## a-InGaZnO4 model prepared by cooling at 3 K/ps, O atom (bonded to 1 In and 3 Zn; 3.58 Å from the defect) at an O vacancy holding two H (charge +2; as one H on metal and a hydroxyl; the missing O was bonded to 1 In, 1 Ga and 2 Zn; nearest metals Ga at 1.9 Å, Zn at 2.1 Å, Zn at 2.5 Å, In at 2.6 Å and Ga at 3.5 Å)
DFT (r2SCAN) results
remark: not checked against measurements; a learned potential made the glass; includes a lasting rearrangement of the glass; without the cell's charged background, about 0.2 eV higher per unit of positive charge; with the core hole its sign may differ
O 1s BE shift (initial state only) vs. mean O BE of the defect-free film: 0.38 eV
O 1s binding energy shift in the initial-state approximation, relative to the same atom without the defect: 0.84 eV